* substitutional Zn on Si sites at the Σ11 (113)[1-10] symmetric tilt grain boundary of fluorite-type CoSi2, lowest-energy site, one solute atom per 0.94 nm²: r2SCAN distance from the Zn solute to the nearest Co atom 2.46 Å, distance from the Zn solute to the nearest Si atom 2.50 Å, site volume of the Zn solute from Voronoi tessellation 14.7 Å^3